Compound	System	Method	Remark	IP [eV]
VOBrI	two-dimensional crystal	DFT-PBEsol	-	5.59
BiSbTe3	two-dimensional crystal	DFT-PBEsol	-	5.10
SnPtS4	two-dimensional crystal, +2% uniaxial strain along a shortest lattice vector	DFT (r2SCAN)	-	6.50
zirconium(IV) sulfide	two-dimensional crystal	WC	-	6.38
platinum(IV) sulfide	two-dimensional crystal	DFT-PBE	-	6.34
bismuth(III) telluride	two-dimensional crystal	PW91	-	5.44
germanium phosphide	two-dimensional crystal, +2.4% biaxial strain in its plane	HSE06@PBE	-	6.01
In2Ga2SSe3	sheet, +4.8% biaxial strain in its plane	DFT-PBEsol	doubtful	5.67
bismuth trisulfide	two-dimensional crystal, -1% biaxial strain in its plane	DFT (r2SCAN)	-	6.62
manganese difluoride	two-dimensional crystal	DFT (r2SCAN)	-	6.14
CdPb3O4	two-dimensional crystal	DFT-PBEsol	doubtful	4.56
MgGeBr5Cl	sheet	HSE06@PBE	doubtful	7.94
Bi4SSe5	two-dimensional crystal	DFT (r2SCAN)	doubtful	6.18
MoSSe	sheet	PBE0@PBE	-	6.13
TiSTe	two-dimensional crystal, +3% biaxial strain in its plane	DFT (r2SCAN)	doubtful	5.09
Sn3PbS2Se2	two-dimensional crystal, +0.75% biaxial strain in its plane	DFT-PBE	doubtful	4.48
hafnium triselenide	two-dimensional crystal, on the lattice of HfTe3	hybrid DFT (HSE06)	-	5.77
CdZnCl4	sheet, +2% biaxial strain in its plane	PW91	-	8.05
AlGa5Se6	two-dimensional crystal, -1.5% biaxial strain in its plane	DFT (r2SCAN)	doubtful	6.11
BiSb3S6	sheet	RPBE	doubtful: it relaxed to a cell whose proportions differ from the given one's by over 8%	6.12
lead monoxide	two-dimensional crystal, +1% uniaxial strain along a shortest lattice vector	PBE+D3(BJ)	-	4.77
molybdenum ditelluride	two-dimensional crystal, +4.5% uniaxial strain in its plane, at right angles to a shortest lattice vector, other dimensions held	DFT (r2SCAN)	-	5.16
Sb4S3SeTe2	two-dimensional crystal	hybrid DFT (HSE06)	doubtful	5.44
Bi2OSe2	sheet	DFT-PBEsol	-	5.21
BiSbSe3	sheet, -1% uniaxial strain along a shortest lattice vector	r2SCAN+D3(BJ)	doubtful	5.87
germanium monotelluride	two-dimensional crystal	rSCAN	-	4.39
gallium(II) telluride	two-dimensional crystal	HSE06@PBE	-	5.66
WMoS2Te2	two-dimensional crystal, +1% biaxial strain in its plane	SCAN	-	5.29
Mo3S4Te2	sheet, -0.8% uniaxial strain along a shortest lattice vector	DFT-PBE	doubtful	4.84
Zn2NBr	two-dimensional crystal, -1% biaxial strain in its plane	HSE06@PBE	doubtful	5.14
As6SSe4Te4	sheet, on the lattice of Sb6SSe4Te4	LAK	doubtful: a control may not isolate what it is meant to, or may not be quite as described	5.56
Ga2TeSe	two-dimensional crystal	DFT (LDA)	doubtful	5.72